We ran hybrid DFT (HSE06) on LiCaAs (I4/mmm, no. 139) (remark: doubtful) and found that its calculated energy band gap is 0.27 eV. We ran DFT (PBEsol) on AlTi3C (Pm-3m, no. 221) (uniaxial [110] strain of +1.5%) and found that its calculated energy band gap is 0.00 eV. When AgInSe2 (chalcopyrite, I-42d) is measured, the band gap is 1.24 eV. We ran HISS on AgInSe2 (AISe) (R3m, no. 160) and found that its calculated energy band gap is 0.00 eV. We ran DFT (r2SCAN) on AlPt2TiCa (I-4m2, no. 119) and found that its calculated energy band gap is 0.00 eV. We ran DD-RSH-CAM+SOC on Pd4YLa3O10 (Pm, no. 6) and found that its calculated energy band gap is 3.90 eV. We ran DFT-LDA on SnTiO (P3m1, no. 156) and found that its calculated energy band gap is 0.00 eV. When Zr2SSe3 (Pm, no. 6) is calculated with HSE06+D3(BJ), the calculated energy band gap is 1.09 eV. Experimentally, MgTe (phase not stated) has a band gap of 3.5 eV (approximate). We ran HSE06+D3(BJ) on MgTe (magnesium telluride) (R-3m, no. 166) and found that its calculated energy band gap is 2.82 eV. We ran PBE0 on cubic distrontium silicide (Fm-3m, no. 225) and found that its calculated energy band gap is 1.40 eV. We ran hybrid DFT (HSE06) on K2HOCl (P2_1/m, no. 11) (uniaxial [001] strain of +2%) and found that its calculated energy band gap is 5.46 eV. When GaScN2 (R-3m, no. 166) is calculated with DFT (PBEsol), the calculated energy band gap is 1.38 eV. We ran N12 on Ga2PdPtTi2 (P-6m2, no. 187) (at 12 GPa) and found that its calculated energy band gap is 0.00 eV. When InNaCs2Br5Cl (I4mm, no. 107) is calculated with DFT-LDA, the calculated energy band gap is 1.85 eV. When Ta2V3Cr (R-3m) is calculated with HSE12s, the calculated energy band gap is 0.00 eV. When SrNiAlGe2 (I4mm) is calculated with hybrid DFT (HSE06), the calculated energy band gap is 0.00 eV. We ran DFT (PBEsol) on CaMgSe2 (R3m) and found that its calculated energy band gap is 2.07 eV. We ran hybrid DFT (HSE06) on AgPrO (P4/nmm, no. 129) and found that its calculated energy band gap is 0.00 eV. We ran AK13 on BiSbTe3 (P2/m, no. 10) and found that its calculated energy band gap is 0.67 eV. We ran DFT (PBEsol) on Co2AlSi (Fm-3m) (+0.8% biaxial strain in the (110) plane) and found that its calculated energy band gap is 0.00 eV. We ran WC on MoCoN2 (P6_3mc, no. 186) and found that its calculated energy band gap is 0.00 eV. Measurements on AgGaSe2 (I-42d) find a band gap of 1.83 eV (direct). We ran B1WC on AgGaSe2 (silver selenogallate) (P-4m2, no. 115) and found that its calculated energy band gap is 0.84 eV. We ran rMS-RPBEl on PdRh2Mg6 (P-3m1, no. 164) and found that its calculated energy band gap is 0.00 eV. When Os2Ca2Ge2C (C2/m, no. 12) (under +1.2% shear between [010] and [001]) is calculated with DFT (PBEsol), the calculated energy band gap is 0.00 eV. When PbHgCa2 (Fm-3m, no. 225) is calculated with HISS+SOC (remark: doubtful: the gap is so narrow that the bands may be crossed or inverted), the calculated energy band gap is 0.14 eV. We ran DFT (PBEsol) on LaYO3 (P-3m1) (+2% uniaxial strain along [0001], other dimensions held) and found that its calculated energy band gap is 3.90 eV. When SnSi9 (Imm2, no. 44) is calculated with CAM-B3LYP, the calculated energy band gap is 3.68 eV. Experiment gives unstrained SiC (33R, R3m) a band gap of 3.0 eV. When 33R-carborundum ((11-20) plane strained biaxially by +0.5%) is calculated with hybrid DFT (HSE06), the calculated energy band gap is 2.83 eV. Measurements on MgSe (zincblende, F-43m) find a band gap of 4.0 eV. When MgSe (magnesium selenide) (P4_2/mnm, no. 136) is calculated with DFT-LDA, the calculated energy band gap is 2.37 eV. When ZnGeAsSb (Cc, no. 9) is calculated with HSEsol+SOC, the calculated energy band gap is 0.47 eV. When Ag2SrBaSe3 (Cm, no. 8) is calculated with DFT (PBEsol), the calculated energy band gap is 0.88 eV. When Al3Ca2Ge (P-6m2, no. 187) is calculated with DFT (r2SCAN), the calculated energy band gap is 0.00 eV. Experiment gives unstrained Te (hexagonal, P3121) a band gap of 0.33 eV. We ran HSE03 on Te (tellurium) (P3_121, no. 152) (under +1.5% shear between [0001] and [1-100]) and found that its calculated energy band gap is 0.70 eV.